{"compound": "Ti5Mn4Cu", "space_group": "P4/mmm", "system": "(110) surface, 8.4 Å film", "method": "GGA-PBEsol", "WF [eV]": 4.6}
{"compound": "SrNiCu₂", "space_group": "R3m", "system": "(11-20) face, 4.1 Å film", "method": "MS1", "WF [eV]": 3.6}